r2SCAN molecular dynamics predicts that the recoil ejection of Mg from the surface of hydroxylated MgO(111), with 13.1 bridging OH per nm² (kick along the outward normal to the Mg atom, which has 6 Mg-O bonds to the surface and lies 2.02 Å below the highest atom, 0.91 nm² cell at 0 K, one trajectory after a recoil of 22.13 eV) has a magnesium height increase Δh at 4.12 fs of 0.54 Å, a magnesium height increase Δh at 8.49 fs of 1.08 Å, a magnesium height increase Δh at 12.36 fs of 1.52 Å, a magnesium height increase Δh at 17.23 fs of 2.06 Å, a magnesium height increase Δh at 21.49 fs of 2.50 Å and a magnesium height increase Δh at 27.23 fs of 3.03 Å.